1. IrPZr (No. 62), (100) slab, 9.7 Å thick film: GAM work function φ 4.4 eV